DFT results

GGA-PBEsol gives SiTe$_{3}$ [P4/mmm] a bulk elastic modulus of 58 GPa.